r²SCAN + SOC predicts that F₇Mn₂Rb₃ [I4/mmm] has an orbital moments (spins along c, Mn) of 0.002 μB and an orbital moments (spins along [1 −1 0], Mn) of 0.002 μB.
r²SCAN + SOC gives Ag₃MnSc₄ [P4/mmm] an orbital moments (spins along c, Mn) of 0.014 μB and an orbital moments (spins along a, Mn) of 0.012 μB.
r²SCAN + SOC gives 1T-Br₂CGd₂ an orbital moments (spins along c, Gd) of 0.009 μB and an orbital moments (spins along a, Gd) of 0.010 μB.
r²SCAN + SOC predicts that FeMo₂Ni₆ [C2/m] has an orbital moments (spins along b, Mo) of 0.006 μB, an orbital moments (spins along b, Fe) of 0.046 μB, an orbital moments (spins along [−0.11 0 1], Mo) of 0.003 μB and an orbital moments (spins along [−0.11 0 1], Fe) of 0.045 μB.
r²SCAN + SOC predicts that AuCr₂Pd₉ [P4/mmm] has an orbital moments (spins along c, Cr) of 0.021 μB and an orbital moments (spins along a, Cr) of 0.026 μB.
r²SCAN + SOC gives CMn₃Sc [Pm3̄m] an orbital moments (spins along [1 −1 −1], Mn) of 0.009 μB and an orbital moments (spins along [110], Mn) of 0.009 μB.
r²SCAN + SOC predicts that Fe₃PtTi₄ [P4/mmm] has an orbital moments (spins along c, Ti) of -0.028 μB, an orbital moments (spins along c, Pt) of 0.039 μB, an orbital moments (spins along a, Ti) of -0.031 μB and an orbital moments (spins along a, Pt) of 0.047 μB.
r²SCAN + SOC gives Fe₂Pd₃ [Cmcm] an orbital moments (spins along a, Fe) of 0.062 μB and an orbital moments (spins along b, Fe) of 0.055 μB.
r²SCAN + SOC predicts that Fe4Pd15Pt [P4/mmm] has an orbital moments (spins along c, Pt) of 0.093 μB and an orbital moments (spins along [110], Pt) of 0.106 μB.
r²SCAN + SOC gives CaCl₅CsMn [C2/c] an orbital moments (spins along [1 0 0.28], Mn) of 0.005 μB and an orbital moments (spins along b, Mn) of 0.004 μB.
r²SCAN + SOC gives B₂FeMnSc [I4̄m2] an orbital moments (spins along c, Mn) of 0.014 μB, an orbital moments (spins along c, Fe) of 0.037 μB, an orbital moments (spins along a, Mn) of 0.009 μB and an orbital moments (spins along a, Fe) of 0.031 μB.
r²SCAN + SOC predicts that Co2NiRh [Pmma] has an orbital moments (spins along b, Rh) of 0.073 μB and an orbital moments (spins along a, Rh) of 0.072 μB.
r²SCAN + SOC predicts that Mn3IrTe8 [R-3m] has an orbital moments (spins along c, Mn) of 0.053 μB and an orbital moments (spins along a, Ir) of 0.069 μB.
r²SCAN + SOC gives WFeRuZn [F-43m] an orbital moments (spins along c, Ru) of 0.033 μB and an orbital moments (spins along a, Ru) of 0.023 μB.
r²SCAN + SOC gives FeMoV₆ [Cmmm] an orbital moments (spins along b, Mo) of 0.001 μB, an orbital moments (spins along b, Fe) of 0.037 μB, an orbital moments (spins along c, Mo) of 0.002 μB and an orbital moments (spins along c, Fe) of 0.041 μB.
r²SCAN + SOC gives Fe2Sc3B2N3 [I4/mmm] an orbital moments (spins along c, Fe) of 0.036 μB and an orbital moments (spins along a, Fe) of 0.022 μB.
r²SCAN + SOC gives FeNi [C2/m] an orbital moments (spins along b, Fe) of 0.053 μB, an orbital moments (spins along [1 0 0.36], Fe) of 0.055 μB and an orbital moments (spins along [1 0 0.36], Ni) of 0.048 μB.
r²SCAN + SOC predicts that MnIrSe4 [P2/m] has an orbital moments (spins along [1 0 0.30], Mn) of 0.014 μB and an orbital moments (spins along [−0.42 0 1], Mn) of 0.023 μB.
r²SCAN + SOC gives LiMg₁₄MnO₁₆ [Pmmm] an orbital moments (spins along a, Mn) of -0.014 μB and an orbital moments (spins along c, Mn) of -0.013 μB.
r²SCAN + SOC predicts that Al₂La₃O₉V [C2/m] has an orbital moments (spins along [0.57 0 1], V) of -0.035 μB.
r²SCAN + SOC gives AlFeZr₄ [P4/mcc] an orbital moments (spins along c, Zr) of -0.011 μB, an orbital moments (spins along c, Fe) of 0.037 μB and an orbital moments (spins along a, Zr) of -0.011 μB.
r²SCAN + SOC predicts that MoNbO₆Ra₂ [Fm3̄m] has an orbital moments (spins along c, Nb) of -0.009 μB, an orbital moments (spins along c, Mo) of -0.059 μB, an orbital moments (spins along c, O) of 0.002 μB, an orbital moments (spins along a, Nb) of 0.001 μB, an orbital moments (spins along a, Mo) of -0.055 μB and an orbital moments (spins along a, O) of 0.001 μB.
r²SCAN + SOC predicts that MnPd₅Sn [P4/mmm] has an orbital moments (spins along c, Mn) of 0.018 μB, an orbital moments (spins along c, Sn) of -0.003 μB, an orbital moments (spins along a, Mn) of 0.016 μB and an orbital moments (spins along a, Sn) of 0.001 μB.
r²SCAN + SOC predicts that MnZr₈ [I4/mmm] has an orbital moments (spins along c, Mn) of -0.005 μB and an orbital moments (spins along a, Mn) of -0.005 μB.